Calculated properties

MnN₃Zn₂(100) slab (Cmc2₁), 4.7 Å film by r²SCAN+rVV10 (remark: not the ground state) -> IP 4.45 eV
CsLiPbSe2 (C2/m), (110) surface, 8.6 Å film by DFT (r2SCAN) -> IP 4.02 eV
CuIrS₂(100) slab (C2/m), 11.7 Å film by DFT-LDA -> IP 4.30 eV
Ti3NiS6 (R-3), (11-20) surface, 5.8 Å film by r²SCAN+rVV10 -> IP 5.27 eV
3R-CuO₂Sc(11-20) slab, 4.8 Å film by DFT (r2SCAN) -> IP 4.08 eV
zircon O₄ScV(110) slab, 4.8 Å film by BLYP -> IP 7.39 eV
GdKTe₄(100) slab (P4/nbm), 6.7 Å film by hybrid DFT (HSE06) -> IP 5.39 eV
Ge₅Sn(001) slab (P2₁/m), 10.1 Å film, hydrogen-capped by HISS (remark: doubtful: this k-mesh is coarse for a metal) -> IP 4.89 eV
RuPS (P21/c), (100) surface, 10.7 Å film by rev-vdW-DF2 -> IP 5.45 eV
PbSe(11-20) slab (P6₃/mmc), 8.4 Å film by hybrid DFT (HSE06) -> IP 4.81 eV
O₈Sn₃Sr₂(110) slab (C2/m), 11.1 Å film by DFT (r2SCAN) -> IP 5.66 eV
GeHgK₂Se₄(100) slab (I-42m), 11.9 Å film by DFT (PBEsol) -> IP 5.50 eV